- orthorhombic SrTa2O6(001) on cubic CdTe(110): r2SCAN+rVV10 work of separation 0.436 J/m², shortest distance across 2.31 Å, interface dipole -0.437 eV